DFT results

Ge3C (P3m1, No. 156), neutral carbon vacancy (V_C), 36-atom supercell by DFT (LDA) => DOS near EF (about ±0.4 eV) 0.187 states/eV per atom
α-ZrSi (Pnma), (010) surface, 3.8 Å film by DFT-PBE => surface energy per unit area 1.87 J/m^2